Simulation summary

With GGA-PBEsol, we obtain for Sn2PbCd2S5 (C2/m) (remark: doubtful: the gap is so narrow that the bands may be inverted) a CBM effective mass of 0.27 m_0. With EV93, we obtain for WSe3O12 (R-3) a CBM effective mass of 0.57 m_0. Calculations on In3GaAl3N7 (Cm) with r²SCAN yield a CBM effective mass of 0.18 m_0. With HSE, we obtain for Cd3ZnSTe3 (Amm2) a CBM effective mass of 0.13 m_0. Calculations on WSTe (Pm) with mTASK yield a CBM effective mass of 0.55 m_0. With r²SCAN+D4, we obtain for AgBi2O3F (P21/m) a CBM effective mass of 0.79 m_0. Calculations on a two-dimensional structure of SnTeS4 (Pmn21) (layer count 2) with TPSS yield a CBM effective mass of 0.44 m_0. With r²SCAN+rVV10, we obtain for K2AuI2Br3 (P1) (remark: doubtful) a CBM effective mass of 0.25 m_0. With WC, we obtain for SrPdF6 (R-3m) (remark: doubtful) a CBM effective mass of 1.60 m_0. With LDA, we obtain for 2H-MoSSe (P63mc) a CBM effective mass of 0.58 m_0. With HSE06+D3, we obtain for GaAlS2Se (Cmc21) a CBM effective mass of 0.32 m_0. Calculations on InAlGaN3 (Pmn21) with GGA-PBEsol yield a CBM effective mass of 0.16 m_0. Calculations on InAl4P5 (I-4) with r²SCAN (remark: doubtful) yield a CBM effective mass of 0.33 m_0. Calculations on Zn5CdBe2S4Te4 (Cm) with GGA-PBEsol yield a CBM effective mass of 0.16 m_0. Calculations on Mg2SnGe2O8 (C2/m) with WC yield a CBM effective mass of 0.29 m_0. With r²SCAN, we obtain for Ba2PI (R-3m) a CBM effective mass of 0.47 m_0. Calculations on Y2Ga2I5Cl3 (P1) with r²SCAN+rVV10 (remark: doubtful) yield a CBM effective mass of 1.24 m_0. With HSE06+D3(BJ), we obtain for a sheet of ZrSnS4 (C2/m) (1 layer) a CBM effective mass of 0.84 m_0. With r²SCAN, we obtain for AgNi2GaF8 (Cmmm) a CBM effective mass of 1.64 m_0. Calculations on Ir4BiSb3Se4 (R3) with GGA-PBEsol yield a CBM effective mass of 0.26 m_0. Calculations on Na3Ba3Sb2Bi (P-62m) with HSE yield a CBM effective mass of 0.15 m_0. Calculations on TlInAl2Po4 (I422) with HSE (remark: doubtful: the gap is so narrow that the bands may be inverted) yield a CBM effective mass of 0.29 m_0. Calculations on Ba4CaTe5 (R-3m) with GGA-PBEsol yield a CBM effective mass of 0.35 m_0. Calculations on ZnVO3 (Cmcm) with r²SCAN (remark: doubtful) yield a CBM effective mass of 1.88 m_0.